Simulation summary

We ran optPBE-vdW on Sr2MgRh4Ge3 (P-4m2) and found that its DOS near EF (about ±0.4 eV) is 0.438 states/eV per atom.

We ran OFR2 on the point defect W_Nb in SrNbIr (P4/nmm) (1 of 8 replaced) and found that its DOS near EF (about ±0.4 eV) is 0.783 states/eV per atom.

We ran r2SCAN+rVV10 on the point defect F_Cl in NbCl2BrI (Immm) (1 of 12 replaced) and found that its computed largest spacing between adjacent energy levels near the Fermi level is 1.283 eV and its computed ε(lowest unoccupied) − ε(highest occupied) is 1.283 eV.

We ran LAK on a two-dimensional structure of Sn2SSe3 (Cm) (1 layer thick) (remark: doubtful) and found that its E_vac − E_VBM is 6.40 eV.

We ran GGA-PBEsol on a (0001) film of MoPt3Pd3 (about 9 Å thick (on the ordered crystal's own axes), with Cu for the outermost Pd) and found that its DOS near EF (about ±0.2 eV) is 0.837 states/eV per atom.

We ran GGA-PBEsol on Rh3Pd (I4/mmm) and found that its DOS near EF (about ±0.2 eV) is 1.488 states/eV per atom and its mean Fermi velocity ⟨vF⟩ is 3.488 10⁵ m/s.

We ran GGA-PBEsol on Sr2PdAuIn4 (Amm2) and found that its Debye temperature from elastic constants is 207.0 K.

When the (001) surface of Sr2P (Fd-3m) (12.5 Å film) is calculated with MS-B86bl, the DOS near EF (about ±0.2 eV) is 0.441 states/eV per atom.

When the (100) surface plane of Ir5Rh4 (I4/mmm) (8.1-Å-thick slab) is calculated with r²SCAN, the work function Φ is 4.61 eV.

We ran LDA on the point defect Ti_Zr in Rb2Ag2ZrS2Se2 (C2) (1 of 4 replaced) (remark: doubtful: it includes the strain energy of another functional's geometry) and found that its ΔE_sub is 0.31 eV.

When the point defect Y_Hf (site 1 of 2) in Hf3GeO8 (P2/m) (1 of 6 replaced) is calculated with r2SCAN+rVV10, the cell spin magnetic moment is 1 Bohr magnetons and the maximum site-projected spin moment is 0.759 Bohr magnetons.

We ran MS2 on the (311) surface of Te (Pm-3m) (9.5 Å film) and found that its work function Φ is 4.98 eV. When Te (amorphous) is measured, the work function is 4.95 eV.

We ran PBEsol+DMFT on the (110) surface plane of Zr2CrZn (P4/mmm) (4.6-Å-thick slab) and found that its largest persistent d-electron local moment in the paramagnet is 2.295 Bohr magnetons and its largest instantaneous d-shell magnetic moment is 3.022 Bohr magnetons.

When A15 V3Pd is calculated with r2SCAN+D3(BJ), the DOS near EF (about ±0.4 eV) is 1.244 states/eV per atom.

When the neutral point defect V_Ga in Y2ScGaN (P4/mmm) (30 atoms per supercell, pure elements as reference) is calculated with LDA (remark: doubtful: it includes the strain energy of another functional's geometry), the E_form is 3.71 eV.

We ran HSE on the point defect Se_Te (4-fold site) in Ti4SnTe8 (R-3m) (1 of 16 replaced) (remark: doubtful: it includes the strain energy of another functional's geometry) and found that its ΔE_sub is -0.67 eV.

When CsKZnSn (Ama2) is calculated with r²SCAN, the lattice constant a is 6.805 Å, the b lattice parameter is 8.243 Å and the c is 11.48 Å.

When the (11-20) surface plane of Ca2BiS (R-3m) (6.0-Å-thick slab) is calculated with LDA, the work function Φ is 2.57 eV.

We ran MACE-MPA-0 (machine-learned potential) on Au5Zn2Ga2 (C2/m) and found that its compression modulus is 80 GPa.

We ran GGA-PBEsol on the point defect Hf_Sc in Sc2PBi (R-3m) (1 of 14 replaced) and found that its DOS near EF (about ±0.4 eV) is 0.544 states/eV per atom.

We ran GGA-PBEsol on the (110) surface plane of SrRhAuGa2 (P4/nmm) (8.7-Å-thick slab) and found that its work function Φ is 3.78 eV.

When the (100) surface of Ta8Ni (I4/mmm) (9.5 Å film) is calculated with r²SCAN, the work function Φ is 3.83 eV.

When CsK2AsO4 (I-42m) is calculated with r²SCAN, the cell volume per atom is 20.1 A^3/atom.

We ran GGA-PBEsol on the (100) surface plane of Pb5Se2Te3 (I4/mmm) (8.9-Å-thick slab) and found that its E_vac − E_VBM is 4.71 eV.